With Stillinger-Weber (force field), we obtain for monoclinic Hg3CdSSeTe2 (No. 8) a Hill shear modulus of 18.45 GPa, a Young's modulus (Voigt–Reuss–Hill average) of 49.13 GPa, an ω$_{max}$(Γ) of the simulation cell of 327.1 1/cm, a formation energy referenced to the P$\bar{4}$2m phases of Cd$_4$SSeTe$_2$ and Hg$_4$SSeTe$_2$ of -0.551 meV atom⁻¹, a ν$_H$ of 0.332 and a longitudinal wave velocity of the polycrystalline aggregate of 3.127 km/s.